First-principles data

Formula & Case & Method & Result \\
\hline
the reactant complex of the gas-phase protolysis Ni(Me-amd)2 + HCOOH → Ni(Me-amd)(HCOO) + HMe-amd & singlet; HMe-amd: N,N'-dimethylacetamidine, Me-amd: N,N'-dimethylacetamidinate & ωB97X-D3(BJ) & interatomic distance R(Ni-N) for the bond cleaved during the reaction 1.93 Å; Mayer bond order (MBO) of the Ni–N bond cleaved during the reaction 1.07; interatomic distance R(H-O) for the bond cleaved during the reaction 1.02 Å; Mayer bond order (MBO) of the H–O bond cleaved during the reaction 0.89; Ni-O bond distance (bond that forms during the reaction) 3.00 Å; Ni–O Mayer BO (bond made in the reaction) 0.00 \\
transition state of the gas-phase ligand exchange Ni(Me-amd)2 + AlH3 → NiH(Me-amd) + AlH2(Me-amd) & triplet path, step 2 of 2; Me-amd: N,N'-dimethylacetamidinate & ωB97X-D3(BJ) & interatomic distance R(Ni-N) for the bond cleaved during the reaction 2.25 Å; Mayer bond order (MBO) of the Ni–N bond cleaved during the reaction 0.22; interatomic distance R(Al-H) for the bond cleaved during the reaction 1.76 Å; Mayer bond order (MBO) of the Al–H bond cleaved during the reaction 0.59; Ni-H bond distance (bond that forms during the reaction) 1.71 Å; Ni–H Mayer BO (bond made in the reaction) 0.39 \\